Computed values

Co$_{3}$Fe (P4/mmm, No. 123), $\mathrm{Co_{Fe}}^{×}$ defect, 32 atoms per supercell
functional: r²SCAN
density of states N(E) averaged over approximately E$_{F}$ ± 0.4 eV: 0.730 states/eV per atom
spin polarization around the Fermi energy: -65.63 %
net spin magnetic moment per cell: 63.85 Bohr magnetons
maximum spin magnetic moment on a single atom: 2.841 Bohr magnetons

VN (P6$_{3}$/mmc, No. 194)
functional: rSCAN
density of states N(E) averaged over approximately E$_{F}$ ± 0.4 eV: 0.501 states/eV per atom

TiNbSr$_{2}$O$_{6}$ (P4/mmm, No. 123), $\mathrm{V_{O}}^{×}$ defect (next to 2 Nb), 30 atoms per supercell
functional: GGA-PBEsol
density of states N(E) averaged over approximately E$_{F}$ ± 0.4 eV: 0.271 states/eV per atom

InBPAs (P3m1, No. 156), $\mathrm{As_{P}}^{×}$ defect, 36 atoms per supercell
functional: GGA-PBEsol
density of states N(E) averaged over approximately E$_{F}$ ± 0.4 eV: 0.112 states/eV per atom

NbTa$_{5}$N$_{6}$ (Cm, No. 8), $\mathrm{V_{Ta}}^{×}$ defect (site 2 of 4), 24 atoms per supercell
functional: LDA
density of states N(E) averaged over approximately E$_{F}$ ± 0.4 eV: 0.248 states/eV per atom

hP12-WB2 (P63/mmc)
functional: rSCAN
density of states N(E) averaged over approximately E$_{F}$ ± 0.4 eV: 0.260 states/eV per atom

C15 Mo$_{2}$Zr
functional: GGA-PBEsol
density of states N(E) averaged over approximately E$_{F}$ ± 0.4 eV: 0.626 states/eV per atom

Al$_{2}$CuNiPt (P3m1, No. 156)
functional: AM05
density of states N(E) averaged over approximately E$_{F}$ ± 0.4 eV: 0.450 states/eV per atom

W$_{2}$NbCN$_{2}$ (P$\bar{6}$m2, No. 187), (0001) biaxial strain ε$_{∥}$ = -2.4%, ordered-cell indexing
functional: r²SCAN
density of states N(E) averaged over approximately E$_{F}$ ± 0.4 eV: 0.256 states/eV per atom

hcp Co (P6$_{3}$/mmc, No. 194), $\mathrm{Mn_{Co}}$ defect, 1-in-36 replacement
functional: r²SCAN
density of states N(E) averaged over approximately E$_{F}$ ± 0.4 eV: 0.810 states/eV per atom
spin polarization around the Fermi energy: -67.04 %
maximum spin magnetic moment on a single atom: 3.120 Bohr magnetons

Fe$_{2}$ThCSi (Cmcm, No. 63), $\mathrm{V_{Th}}^{×}$ defect, 30 atoms per supercell
functional: GGA-PBEsol
density of states N(E) averaged over approximately E$_{F}$ ± 0.4 eV: 0.853 states/eV per atom
spin polarization around the Fermi energy: -3.57 %
net spin magnetic moment per cell: 0.927 Bohr magnetons
maximum spin magnetic moment on a single atom: 0.535 Bohr magnetons

Pd, $\mathrm{Pd_{i}}^{×}$ defect, 27 atoms per supercell
functional: GGA-PBE
remark: doubtful
density of states N(E) averaged over approximately E$_{F}$ ± 0.4 eV: 1.554 states/eV per atom

Ti$_{3}$TaSi$_{4}$ (Pmmm, No. 47), $\mathrm{Ti_{Ta}}^{×}$ defect, 32 atoms per supercell
functional: GGA-PBE
density of states N(E) averaged over approximately E$_{F}$ ± 0.4 eV: 0.592 states/eV per atom

B2 MgY (Pm-3m)
functional: r²SCAN
density of states N(E) averaged over approximately E$_{F}$ ± 0.4 eV: 0.962 states/eV per atom

PdNi (R-3m), Cd substituting for Pd, 25% Cd
functional: GGA-PBE
density of states N(E) averaged over approximately E$_{F}$ ± 0.4 eV: 1.316 states/eV per atom
spin polarization around the Fermi energy: -55.25 %
net spin magnetic moment per cell: 3.377 Bohr magnetons
maximum spin magnetic moment on a single atom: 0.835 Bohr magnetons

GaMg$_{2}$Li (Fm$\bar{3}$m, No. 225), $\mathrm{V_{Li}}^{×}$ defect, 32 atoms per supercell
functional: r²SCAN+rVV10
density of states N(E) averaged over approximately E$_{F}$ ± 0.4 eV: 0.173 states/eV per atom